Calculated properties

TPSS gives a free-standing 2D crystal of orthorhombic PbCN₂ (space group Pnma) (layer count 1) an EA of 2.06 eV.
PBEsol predicts that the (001) face of orthorhombic Ti₅VRh₆ (space group Immm) (6.0-Å-thick slab) has an electronic DOS in a window of about ±0.2 eV centered on the Fermi energy of 0.968 states/eV per atom.